1. In3SbSe2 (I4/mmm, No. 139), neutral point defect Se_i, 30-atom cell: DFT-r2SCAN largest host-atom relaxation distance 1.611 angstrom
2. YLuGe2O7 (C2), neutral O vacancy (site 2 of 4), 33-atom cell: DFT-PBEsol largest host-atom relaxation distance 1.209 angstrom
3. Pd4V3 (P6/mmm, No. 191), neutral point defect O_i, 28-atom cell: DFT-r2SCAN largest host-atom relaxation distance 0.484 angstrom
4. MgNa4Si2Se6 (C2, No. 5), neutral point defect V_Se (site 1 of 3), 26-atom cell: DFT-r2SCAN largest host-atom relaxation distance 0.344 angstrom